First-principles data

Calculations on Mo6RuAg (Pm-3) with r2SCAN yield an enthalpy of formation of 0.3 eV atom⁻¹.
With HSE03, we obtain for Mo2 V5 (I4/mmm) (under 10 GPa) a V/N of 13 A^3/atom.
With LDA, we obtain for Co2 Ge2 Lu1 (I4/mmm) (uniaxially strained by +3% along [001]) an average DOS within approximately ±0.2 eV of the Fermi level of 0.505 states/eV per atom, a strain energy of 5.977 meV/atom and a uniaxial normal stress (compression negative) of 4.838 GPa.
With PBEsol+D3(BJ), we obtain for Be5 Mg1 S2 Te4 (P3m1) (uniaxially strained by -1.5% along [0001]) a V/N of 20 A^3/atom.
Calculations on HfTi2MoN4 (P3m1) with r2SCAN yield an enthalpy of formation of -1.4 eV atom⁻¹.
Calculations on Cd1 Sn1 Te4 Zn2 (I-4) (uniaxially strained by +0.75% along [001]) with HSE06 yield an a of 6.565 Å, a length of lattice vector c of 12.79 Å, a ρ of 5.253 g cm⁻³, a mean nearest-neighbor separation of 2.751 Å, a shortest center-to-vertex distance in the Sn coordination polyhedron of 3.082 Å and a maximum distance from Sn to its first-shell neighbors of 3.082 Å.
With PET-OMAD-S (machine-learned potential), we obtain for ZnHgSeTe (P3m1) (-1.5% biaxial strain in the (001) plane) a V/N of 28 A^3/atom.
With PBEsol, we obtain for Be1 Ge2 N4 Zn1 (I-4) (under 3 GPa) a static dielectric constant ε0 of 10.
Calculations on Ge1 S6 Ti1 Zr1 (P3m1) with TPSS (remark: doubtful: it includes the strain energy of another functional's geometry) yield an enthalpy of formation of -1.0 eV atom⁻¹.
With HSE06, we obtain for Ga2 Po1 S4 (I4/m) (ε_biax = +3.6% in the (001) plane, all other strains zero) a calculated minimum direct energy gap of 2.738 eV.
Calculations on Cd2 Cu1 In1 Se4 (Cm) with SG4 yield a V/N of 26 A^3/atom.
Calculations on Au2 Ir2 Ni1 (R-3m) with PBEsol yield a compression modulus of 248 GPa.